Computed values

| compound | space group | case | theory | phonon thermal conductivity (κ_ph) [W/(m·K)] | lattice contribution to thermal conductivity in the isotopically pure limit [W/(m·K)] | κ_ph with boundary scattering for 100 nm grains [W/(m·K)] | lattice thermal diffusivity α_L [mm²/s] | volumetric heat capacity at constant volume [MJ/(m³ K)] | anharmonic linewidth/frequency (heat-capacity-weighted, %) |
|---|---|---|---|---|---|---|---|---|---|
| AgAsO4 | C2/c | T = 600 K | DFT (r2SCAN) | 4.2 | 4.2 | 3.3 | 1.7 | 2.51 | 3.4 |
| Sr2ZnBiSb | Cmc21 | T = 300 K | r2SCAN+rVV10 | 1.1 | 1.1 | 0.88 | 0.91 | 1.25 | 2.9 |